Computed values

Within DFT (r2SCAN), the (0001) Rh2Pd3 surface [R-3m, No. 166] (11.1-Å-thick slab) is found to have a mean distance to the nearest neighbour of 2.702 Å, a distance between the film's outermost nuclei of 8.901 Å and a shortest distance between two atoms of 2.694 Å.